Simulation summary

Q: What does PBEsol give for BaBi2Al2O7 in R32 (-2% uniaxial strain along [0001])?
A: The E$_{strain}$ is 1.811 meV per atom and the stress along the uniaxial loading direction (positive for tension) is -1.442 GPa.

Task: estimate the PBEsol result for scheelite-type MoCaO$_{4}$ (-0.8% biaxial strain in the (100) plane).
Answer: E$_{strain}$ 0.835 meV per atom and average in-plane stress (σ$_{xx}$ + σ$_{yy}$)/2 (tensile > 0) -1.036 GPa

Task: estimate the MACE-MPA-0 (machine-learned potential) result for ZnPdO$_{2}$ in R-3m (+3.6% shear strain between [1-100] and [0001]).
Answer: E$_{strain}$ 1.299 meV per atom and σ$_{shear}$ 0.942 GPa

Q: What does r2SCAN+D3(BJ) give for C$_{7}$H$_{3}$ClN$_{2}$O$_{2}$ in P-1 (+0.8% uniaxial strain along [010])?
A: The E$_{strain}$ is 0.001 meV per atom and the stress along the uniaxial loading direction (positive for tension) is 0.012 GPa.

Task: estimate the MEAM (force field) result for NiCoMn$_{5}$ in R3m (+2% biaxial strain in the (0001) plane, other dimensions held).
Answer: E$_{strain}$ 10.14 meV per atom and average in-plane stress (σ$_{xx}$ + σ$_{yy}$)/2 (tensile > 0) 6.334 GPa

Task: estimate the PET-OMAD-S (machine-learned potential) result for Pt$_{4}$WMoSi$_{6}$ in Pm (-3% biaxial strain in the (001) plane).
Answer: E$_{strain}$ 32.09 meV per atom and average in-plane stress (σ$_{xx}$ + σ$_{yy}$)/2 (tensile > 0) -12.02 GPa

Q: What does PET-OMat-S+D3(BJ) (machine-learned potential) give for alpha-As$_{2}$Te$_{3}$ (+1.5% shear strain between [001] and [010])?
A: The E$_{strain}$ is 0.761 meV per atom and the σ$_{shear}$ is 0.588 GPa.

Task: estimate the PET-OMat-S (machine-learned potential) result for A15 IrCr$_{3}$ (+1.5% biaxial strain in the (001) plane).
Answer: E$_{strain}$ 7.676 meV per atom and average in-plane stress (σ$_{xx}$ + σ$_{yy}$)/2 (tensile > 0) 6.322 GPa